r2SCAN predicts that N_i in HfTi2Ni2 in No. 12 has a N binding energy (one added atom) of 4.49 eV, a volume occupied by a single inserted N atom of 1.6 Å^3 and a Δμ_tot of the cell upon incorporation of a single N atom of 0.00 μ_B.
r2SCAN gives N_i in Ca47Sc2Al17 in No. 1 a N binding energy (one added atom) of 3.35 eV, a volume occupied by a single inserted N atom of -2.7 Å^3 and a Δμ_tot of the cell upon incorporation of a single N atom of 0.45 μ_B.
r2SCAN predicts that N_i in Y4Mg3Si2 in No. 10 has a N binding energy (one added atom) of 3.01 eV, a volume occupied by a single inserted N atom of -0.9 Å^3 and a Δμ_tot of the cell upon incorporation of a single N atom of 0.00 μ_B.
r2SCAN predicts that N_i in CaAl3 in No. 166 has a N binding energy (one added atom) of 1.63 eV, a volume occupied by a single inserted N atom of 1.3 Å^3 and a Δμ_tot of the cell upon incorporation of a single N atom of 0.00 μ_B.